{"compound": "CH3CH2I* → CH3CHI* + H* on Ir(111) with 1.9 hfac ligands per nm² preadsorbed", "system": "1.61 nm² cell, hfac: hexafluoroacetylacetonate", "method": "r2SCAN+rVV10//rev-vdW-DF2", "remark": "the same calculation in rev-vdW-DF2 missed its lab check on clean surfaces' barriers", "activation energy from the adsorbed reactant [eV]": 0.71, "Ea of the reverse step, with the products adsorbed apart as the reference [eV]": 0.69}
{"compound": "alpha-Al2O3", "system": "Rh_Al defect, charge +2, spin 1, about C1 symmetry, nucleus: Al with 6 O at 1.81 to 2.03 Å, 2.88 Å from the atom with the most spin", "method": "PBEsol on HSE06 geometries", "aluminum-27 nuclear quadrupole coupling eQV_zz/h [MHz]": -3.02, "net spin within the atom's Voronoi cell [electrons]": 0.005}
{"compound": "zinc-blende GaP", "system": "Ir_Ga defect, net spin 0 μB at charge 0 and 1 μB at charge -1, in a metastable form at charge -1", "method": "HISS", "remark": "the spin is unsure; such values missed their lab check", "spectral width of the emission at T = 0 K (e⁻ capture, initial q = 0) [eV]": 0.15, "luminescence band width at 0 K for capture of a hole by the defect with charge -1 [eV]": 0.16}
{"compound": "thermal ALD of MoSi2 on Mo/Si-terminated tetragonal MoSi2(110) from Mo(N(CH3)2)4, then SiH3CH3", "system": "doses: 10 Pa for 2 s then 100 Pa for 10 s, with 5 s purges", "method": "a mean-field microkinetic model on RPBE//rev-vdW-DF2 (worse than guessing on published processes)", "remark": "this model missed its lab check; growth from the precursor alone may be false; the model has no sink for the precursor's carbon, so any that stays limits growth; saturation is unsure, as dense layers rebuild the surface; no growth of MoSi2, with solid C favoured; that may be false, as this functional puts deposition too far uphill", "net growth per cycle of molybdenum at a deposition temperature of 400 °C [atoms/nm²]": 0.00, "net growth per cycle of silicon at a deposition temperature of 400 °C [atoms/nm²]": 0.00}